Simulation summary

| crystal | symmetry | system | functional | result | measured |
|---|---|---|---|---|---|
| Ru₆PdNiSi₄ | Pm, #6 | - | DFT (PBE) | unit cell dimension a 5.291 Å; lattice constant b 4.011 Å; lattice constant c 7.445 Å; volumetric mass density 9.291 g/cm³; mean nearest-neighbour distance 2.440 Å; conventional-cell β 90.28 deg | - |
| MgTiO₃ | R3̄, #148 | using the CdTiO₃ cell parameters | r2SCAN meta-GGA | calculated E_g 3.86 eV | unstrained MgTiO3 (R-3): band gap = 3.7 eV (298 K) |
| Be₂Zn₂S₃Se | P3m1, #156 | - | DFT (PBEsol) | calculated smallest valence-to-conduction band gap at the same k-point 2.872 eV | - |
| Cu₂PbO₂ | C2/c, #15 | sheared by +3.38% between the [001] and [010] axes | r2SCAN meta-GGA | strain energy 1.162 meV/atom; shear component of the stress tensor 0.746 GPa | - |